Simulation summary

When N2O* → NO* + N* on Ir(111) with 2.5 nm⁻² of preadsorbed N,N'-dimethylacetamidinate (1.61 nm² cell, Me-amd: N,N'-dimethylacetamidinate) is calculated with r2SCAN+rVV10//rev-vdW-DF2 (remark: the same calculation in rev-vdW-DF2 missed its lab check on clean surfaces' barriers; the barrier may be too high, as the path starts above the reactants' lowest state; the clean surface's cell may differ in width), the coverage-induced shift of the transition-state energy from its clean-surface value, both relative to the gas phase is -0.21 eV.
When the (CH3)3CNH2* → CH3C(CH2)(CH3)NH2* + H* step on Mo(110) with a PhCH3 precoverage of 1.1 nm⁻² (1.75 nm² surface supercell) is calculated with optB88-vdW//rev-vdW-DF2 (remark: the same calculation in rev-vdW-DF2 missed its lab check on clean surfaces' barriers; the clean surface's cell may differ in width), the coverage-induced shift of the transition-state energy from its clean-surface value, both relative to the gas phase is 0.14 eV.